Simulation summary

## Ag4Cd3Sn(0 1 1) (Pmma, #51)
r2SCAN meta-GGA results
E_surf: 0.67 J m-2

## TmAgMo2O8(1 0 1) (P4/nnc, #126)
r2SCAN meta-GGA results
E_surf: 0.45 J m-2

## Ta4BeB3 (Amm2), (102) surface
r2SCAN meta-GGA results
E_surf: 3.72 J m-2

## GdPd3As2 (C2/m), (100) surface
r2SCAN meta-GGA results
E_surf: 1.04 J m-2

## Mg3Hg12RuS16(2 1 0) (Fmm2, #42)
r2SCAN+rVV10 results
remark: perhaps lowered by a distortion
E_surf: 0.50 J m-2

## Fe2Rh5Si(1 0 0) (Pbam, #55)
r2SCAN meta-GGA results
E_surf: 2.33 J m-2

## Zr2MnFe3(11-20) (P63/mmc, #194)
r2SCAN meta-GGA results
E_surf: 2.34 J m-2

## antipolar orthorhombic HfO2(1 1 1)
r2SCAN meta-GGA results
E_surf: 1.63 J m-2

## 1T-MoS2(10-10) (P-3m1, #164)
rev-vdW-DF2 results
remark: perhaps lowered by a distortion
E_surf: 0.37 J m-2

## Rb2CaF4(0 0 1) (I4/mmm, #139)
r2SCAN meta-GGA results
E_surf: 0.23 J m-2

## BaPd3Sn (Imma), (121) surface
r2SCAN meta-GGA results
E_surf: 0.93 J m-2

## Na8Tl7Ni8GeF48(1 1 1) (C2, #5)
r2SCAN meta-GGA results
remark: may be polar
E_surf: 0.46 J m-2

## MgC20N2F28(1 0 1) (P-1, #2)
r2SCAN+rVV10 results
E_surf: 0.16 J m-2

## PaB12(2 1 1) (Fm-3m, #225)
r2SCAN+rVV10 results
E_surf: 3.37 J m-2

## Ca2Mg12Pt7(11-20) (P-6, #174)
r2SCAN meta-GGA results
E_surf: 0.99 J m-2

## body-centered cubic Ag(1 0 0)
r2SCAN meta-GGA results
E_surf: 1.06 J m-2
expt.: Ag (Fm-3m): mean surface energy = 1.14 J/m² (crystal-vapour)

## SrLaMgRuO6 (Pc), (11-1) surface
r2SCAN meta-GGA results
remark: may be polar
E_surf: 1.45 J m-2

## Ho2TeS2(0 1 0) (Immm, #71)
r2SCAN meta-GGA results
E_surf: 0.45 J m-2

## Ti3CSb(1 3 0) (Cmcm, #63)
r2SCAN meta-GGA results
E_surf: 1.40 J m-2

## Y2MoO5(0 0 1) (Pnma, #62)
r2SCAN meta-GGA results
E_surf: 1.20 J m-2

## Li2Mg2Cu (R-3m), (01-12) surface
r2SCAN meta-GGA results
E_surf: 0.76 J m-2

## YMn8Fe4(1 0 -1) (Cm, #8)
r2SCAN meta-GGA results
E_surf: 1.98 J m-2

## Ta5N6(11-23) (P63/mcm, #193)
r2SCAN meta-GGA results
E_surf: 2.22 J m-2

## B16As8P7N(1 2 1) (I-4, #82)
r2SCAN meta-GGA results
E_surf: 1.79 J m-2

## LiAgSiF6(10-10) (P-31c, #163)
r2SCAN+rVV10 results
E_surf: 0.41 J m-2

## Hg2CdSe2S(1 0 0) (Cm, #8)
r2SCAN+rVV10 results
E_surf: 0.35 J m-2

## LaNi2P2(1 0 3) (I4/mmm, #139), no spin
r2SCAN meta-GGA results
E_surf: 0.86 J m-2

## Mo4N3(1 1 0) (Imm2, #44)
r2SCAN meta-GGA results
E_surf: 2.55 J m-2

## CuMnVO4 (Cmcm), (010) surface
r2SCAN meta-GGA results
E_surf: 0.52 J m-2

## Co2NiGe2 (Pmma), (112) surface
r2SCAN meta-GGA results
E_surf: 1.88 J m-2

## Lu7Y8WO20(O2)6(0 1 2) (P1, #1)
r2SCAN meta-GGA results
E_surf: 0.91 J m-2

## Bi2AsS (R-3m), (01-12) surface
r2SCAN+rVV10 results
remark: perhaps lowered by a distortion
E_surf: 0.23 J m-2